Calculations on a neutral Ir-on-Co antisite defect (site 1 of 3) in Co3Ir3Mo2 (space group Pm) (32 atoms per supercell) with r²SCAN+rVV10 yield a density of states within about 0.4 eV of the Fermi level of 0.584 states/eV per atom, a spin polarisation near the Fermi level of 9.10 %, a net spin moment of the cell of 13.13 μB and a largest spin moment on one atom of 1.480 μB. With r2SCAN, we obtain for Sc substituting for Ca in SrCaGaSi (space group Amm2) (1 in 7) a density of states within about 0.4 eV of the Fermi level of 0.351 states/eV per atom. With SG4, we obtain for a neutral Hf-site vacancy in TiHfN (space group P3m1) (27 atoms per supercell) a density of states within about 0.4 eV of the Fermi level of 0.773 states/eV per atom. With PBEsol, we obtain for a Cu substitutional on Mn in Rh2MnTi (space group P4/mmm) (1/8 substitution) a density of states within about 0.4 eV of the Fermi level of 0.506 states/eV per atom, a spin polarisation near the Fermi level of 14.40 %, a net spin moment of the cell of 33.84 μB and a largest spin moment on one atom of 3.825 μB. With r²SCAN+D3(BJ)-ATM, we obtain for a neutral Mo-on-Pd antisite defect in PdMo2Hf3 (space group Cmmm) (24 atoms per supercell) a density of states within about 0.4 eV of the Fermi level of 1.043 states/eV per atom. With HISS, we obtain for InZr4Hf (space group P2/m) a density of states within about 0.4 eV of the Fermi level of 0.843 states/eV per atom. Calculations on MoTa7 (space group C2/m) with LDA yield a density of states within about 0.4 eV of the Fermi level of 1.188 states/eV per atom. With r2SCAN, we obtain for Sn2Ir2Ca (space group P4/nmm) a density of states within about 0.4 eV of the Fermi level of 0.446 states/eV per atom. Calculations on Pt2Mo3Nb3 (space group R32) with AM05 (remark: doubtful) yield a density of states within about 0.4 eV of the Fermi level of 1.121 states/eV per atom. Calculations on Cu4PtTa (space group F-43m) with PBEsol (remark: doubtful: the average over energy may be far from the value at the Fermi level itself, and can even change the other way) yield a density of states within about 0.4 eV of the Fermi level of 0.441 states/eV per atom. Calculations on a Ni substitutional on Si (next to 3 Ru, 4 Sc and 2 Ti) in Ru3TiSc2Si3 (space group Cm) (1/9 substitution) with AM05 (remark: doubtful: the average over energy may be far from the value at the Fermi level itself, and can even change the other way) yield a density of states within about 0.4 eV of the Fermi level of 0.415 states/eV per atom. Calculations on a Rb substitutional on Ba in Zn2LaBaSi2 (space group P-3m1) (Rb doping level: 25%) with PBEsol yield a density of states within about 0.4 eV of the Fermi level of 0.459 states/eV per atom. Calculations on Au substituting for Ag in Ba2AgZn3 (space group Fmmm) (1 in 4) with r²SCAN+SOC yield a density of states within about 0.4 eV of the Fermi level of 0.687 states/eV per atom. Calculations on a neutral Ag interstitial in Sr5Ag3 (space group Fmmm) (32-atom cell) with r²SCAN+D3(BJ) yield a density of states within about 0.4 eV of the Fermi level of 0.662 states/eV per atom. With LDA, we obtain for a neutral La-site vacancy (next to 2 In and 10 La) in InLa7 (space group Fm-3m) (32 atoms per supercell) a density of states within about 0.4 eV of the Fermi level of 1.357 states/eV per atom. With r2SCAN, we obtain for a Sc substitutional on W in WAs2 (space group C2/m) (1/12 substitution) a density of states within about 0.4 eV of the Fermi level of 0.370 states/eV per atom. Calculations on Cu substituting for Au (8-fold site) in Ba3Au8Sn3 (space group C2/m) (6.25% Cu) with PBEsol yield a density of states within about 0.4 eV of the Fermi level of 0.412 states/eV per atom. With LDA, we obtain for V2HfTa2C5 (space group R3m) a density of states within about 0.4 eV of the Fermi level of 0.383 states/eV per atom. With PBEsol, we obtain for Zn substituting for Ge in W3Mo2Ge2Si8 (space group C2/m) (1 in 6) a density of states within about 0.4 eV of the Fermi level of 0.216 states/eV per atom. With HSE06, we obtain for Ga3Cu2Ca (space group P6/mmm) a density of states within about 0.4 eV of the Fermi level of 0.215 states/eV per atom. With PBEsol, we obtain for an As substitutional on N in Zr6NO (space group R-3) (1/4 substitution) a density of states within about 0.4 eV of the Fermi level of 0.698 states/eV per atom. Calculations on S substituting for C (next to 4 Si) in GeSi5C2 (space group P3m1) (1 in 8) with PBEsol (remark: doubtful: the cell, or its vacuum, may be too small for this result) yield a density of states within about 0.4 eV of the Fermi level of 0.174 states/eV per atom. Calculations on Ti2NbHf3C6 (space group C2/m) with HSEsol yield a density of states within about 0.4 eV of the Fermi level of 0.142 states/eV per atom. With r2SCAN, we obtain for CrNiGe (space group Cmcm) a density of states within about 0.4 eV of the Fermi level of 0.498 states/eV per atom and a largest spin moment on one atom of 3.127 μB. Calculations on Ga2AlZn3Au6Sr3 (space group F222) with r2SCAN yield a density of states within about 0.4 eV of the Fermi level of 0.431 states/eV per atom and an energy of mixing from SrAu2ZnGa and SrAu2ZnAl in the I-4m2 structure of -1.228 meV/atom. Calculations on a neutral Hf-site vacancy in TaHf2Mg3N6 (space group C2/m) (36 atoms per supercell) with r2SCAN yield a density of states within about 0.4 eV of the Fermi level of 0.270 states/eV per atom. With PBEsol, we obtain for a C substitutional on O in BiLa3O (space group R-3m) (1/7 substitution) a density of states within about 0.4 eV of the Fermi level of 0.981 states/eV per atom. With HSE12s, we obtain for Sn substituting for In in Mg8Ag2In (space group Imm2) (1 in 4) a density of states within about 0.4 eV of the Fermi level of 0.291 states/eV per atom. With r2SCAN, we obtain for Cu4AgDy (space group F-43m) (remark: doubtful) a density of states within about 0.4 eV of the Fermi level of 1.043 states/eV per atom and a spin polarisation near the Fermi level of -54.54 %. Calculations on a C substitutional on N in Zr4PN2 (space group Cmcm) (1/8 substitution) with r²SCAN+D3(BJ) yield a density of states within about 0.4 eV of the Fermi level of 0.424 states/eV per atom. With PBEsol, we obtain for Cu substituting for Fe (site 1 of 2) in Fe3O4 (space group Amm2) (1 in 18) (remark: doubtful: the cell isn't fully relaxed) a density of states within about 0.4 eV of the Fermi level of 0.576 states/eV per atom, a spin polarisation near the Fermi level of 3.28 %, a net spin moment of the cell of 3.305 μB and a largest spin moment on one atom of 3.532 μB. Calculations on a W substitutional on Ni in NiPt2Fe (space group P4/mmm) (1/8 substitution) with r2SCAN yield a density of states within about 0.4 eV of the Fermi level of 0.650 states/eV per atom, a spin polarisation near the Fermi level of -55.03 %, a net spin moment of the cell of 37.94 μB and a largest spin moment on one atom of 3.482 μB.